Computed values

With harmonic transition-state theory on RPBE//rev-vdW-DF2, we obtain for CH₃CH₂C(O)CHCHCHCH* + O* -> CH₃CH₂C(O)CCHCHCH* + OH* on Co (0001) a lg(k_f/s⁻¹) at 200 °C, site-normalised, unit coverages of 0.7, a lg(k_f/s⁻¹) at 300 °C, site-normalised, unit coverages of 2.9, a lg(k_f/s⁻¹) at 400 °C, site-normalised, unit coverages of 4.5 and a lg(k_rev/s⁻¹) at 300 °C, site-normalised, unit coverages of 4.2.

Calculations on the reaction Rh(CH2CHCHCH2)(Cp)* → Rh(CH2CHCCH2)(Cp)* + H* on Rh(211) precovered with 11.2 H per nm² (in-plane cell area 1.78 nm²) with harmonic transition-state theory on optB88-vdW//rev-vdW-DF2 (remark: the same calculation in rev-vdW-DF2 missed its lab check on clean surfaces' barriers; may be too fast, as any rise to the separated fragments isn't counted) yield a log10(k_1/s⁻¹), forward step, T = 200 °C of 8.3, a log10(k_1/s⁻¹), forward step, T = 300 °C of 9.2, a log10(k_1/s⁻¹), forward step, T = 400 °C of 9.8 and a log10 of the reactive sticking probability at 300 °C, assuming no blocking by the layer of 0.0.

Calculations on the reaction CH3OH* → CH3O* + H* on Mo(321) with harmonic transition-state theory on optB88-vdW//rev-vdW-DF2 (remark: the same calculation in rev-vdW-DF2 missed its lab check on barriers) yield a log10(k_1/s⁻¹), forward step, T = 200 °C of 11.5, a log10(k_1/s⁻¹), forward step, T = 300 °C of 11.8, a log10(k_1/s⁻¹), forward step, T = 400 °C of 12.0, a lg(k_rev/s⁻¹) at 300 °C, site-normalised, unit coverages of -4.6 and a log10 of the reaction probability per incident gas molecule at 300 °C of 0.0.

With harmonic transition-state theory on rev-vdW-DF2, we obtain for Ru(CO)₅(a) → Ru(CO)₄(a) + CO(a) on the (110) face of CsCl-prototype RuSi terminated by both Ru and Si (remark: this method missed its lab check on barriers; it probably has a faster way to split; further bonds break past the saddle) a log10(k_1/s⁻¹), forward step, T = 200 °C of 10.0, a log10(k_1/s⁻¹), forward step, T = 300 °C of 10.4, a log10(k_1/s⁻¹), forward step, T = 400 °C of 10.7, a lg(k_rev/s⁻¹) at 300 °C, site-normalised, unit coverages of -4.2 and a log10 of the reaction probability per incident gas molecule at 300 °C of 0.0.

Calculations on the reaction CH2CHO* + O* → CH2CO* + OH* on Ir(111) with harmonic transition-state theory on RPBE//rev-vdW-DF2 (remark: a lower path, on which other bonds change too, may exist) yield a lg(k_f/s⁻¹) at 200 °C, site-normalised, unit coverages of -0.8, a lg(k_f/s⁻¹) at 300 °C, site-normalised, unit coverages of 1.6, a lg(k_f/s⁻¹) at 400 °C, site-normalised, unit coverages of 3.3 and a lg(k_rev/s⁻¹) at 300 °C, site-normalised, unit coverages of 0.7.

Calculations on Ni(C₂H₅)Cl* + H* -> NiCl* + C₂H₆* on Al/Ni-terminated NiAl (110) with harmonic transition-state theory on RPBE//rev-vdW-DF2 (remark: the saddle is only one stage's, and another may be higher; DFT didn't follow the whole path) yield a lg(k_f/s⁻¹) at 200 °C, site-normalised, unit coverages of 9.6, a lg(k_f/s⁻¹) at 300 °C, site-normalised, unit coverages of 10.3, a lg(k_f/s⁻¹) at 400 °C, site-normalised, unit coverages of 10.7 and a lg(k_rev/s⁻¹) at 300 °C, site-normalised, unit coverages of 4.7.

With harmonic transition-state theory on optB88-vdW//rev-vdW-DF2, we obtain for CHC_ads → C2_ads + H_ads on silicon-terminated CoSi₂(111) (remark: the same calculation in rev-vdW-DF2 missed its lab check on barriers) a log10(k_1/s⁻¹), forward step, T = 200 °C of -1.1, a log10(k_1/s⁻¹), forward step, T = 300 °C of 1.4, a log10(k_1/s⁻¹), forward step, T = 400 °C of 3.2 and a lg(k_rev/s⁻¹) at 300 °C, site-normalised, unit coverages of 4.6.

Calculations on the dissociation of SiH₂I₂* into SiHI₂* and H* on the Si-terminated TiSi(210) surface (lattice parameters b < c < a) with harmonic transition-state theory on r2SCAN+rVV10//rev-vdW-DF2 (remark: the same calculation in rev-vdW-DF2 missed its lab check on barriers; it probably has a faster way to split) yield a log10(k_1/s⁻¹), forward step, T = 200 °C of 11.0, a log10(k_1/s⁻¹), forward step, T = 300 °C of 11.3, a log10(k_1/s⁻¹), forward step, T = 400 °C of 11.6 and a log10 of the reaction probability per incident gas molecule at 300 °C of 0.0.

With harmonic transition-state theory on rev-vdW-DF2, we obtain for the reaction Al(CH3CH(CH2)CH3)3* + Co(tmeda)Cl2* → Al(CH3CH(CH2)CH3)3Cl* + Co(tmeda)Cl* on Al/Co-terminated CoAl(110) (tmeda: tetramethylethylenediamine) (remark: this method missed its lab check on barriers; only an estimate, as no saddle converged) a lg(k_f/s⁻¹) at 200 °C, site-normalised, unit coverages of 8.9, a lg(k_f/s⁻¹) at 300 °C, site-normalised, unit coverages of 8.9, a lg(k_f/s⁻¹) at 400 °C, site-normalised, unit coverages of 8.9 and a lg(k_rev/s⁻¹) at 300 °C, site-normalised, unit coverages of 5.6.

With harmonic transition-state theory on optB88-vdW//rev-vdW-DF2, we obtain for Me-amd ligand loss from AlH₂(Me-amd)* to give AlH₂* and Me-amd* on RhAl(110) with Al/Rh termination (Me-amd: N,N'-dimethylacetamidinate) (remark: the same calculation in rev-vdW-DF2 missed its lab check on barriers; only an estimate, as no saddle converged; further bonds break past the saddle) a log10(k_1/s⁻¹), forward step, T = 200 °C of -8.4, a log10(k_1/s⁻¹), forward step, T = 300 °C of -4.9, a log10(k_1/s⁻¹), forward step, T = 400 °C of -2.5, a lg(k_rev/s⁻¹) at 300 °C, site-normalised, unit coverages of 4.8 and a log10 of the reaction probability per incident gas molecule at 300 °C of 0.0.

Calculations on the elementary step SiH₂* → SiH* + H* on the Ni-terminated (100) surface of δ-Ni₂Si (axes b < a < c) with harmonic transition-state theory on RPBE//rev-vdW-DF2 (remark: the surface itself rearranges) yield a log10(k_1/s⁻¹), forward step, T = 200 °C of 10.7, a log10(k_1/s⁻¹), forward step, T = 300 °C of 11.1, a log10(k_1/s⁻¹), forward step, T = 400 °C of 11.5 and a lg(k_rev/s⁻¹) at 300 °C, site-normalised, unit coverages of 10.3.

With harmonic transition-state theory on RPBE//rev-vdW-DF2, we obtain for CH₃CH₂CHC* → CH₃CHCHC* + H* on the Ni/Si-terminated NiSi(010) surface (lattice parameters b < a < c) a log10(k_1/s⁻¹), forward step, T = 200 °C of 6.0, a log10(k_1/s⁻¹), forward step, T = 300 °C of 7.3, a log10(k_1/s⁻¹), forward step, T = 400 °C of 8.2 and a lg(k_rev/s⁻¹) at 300 °C, site-normalised, unit coverages of 6.7.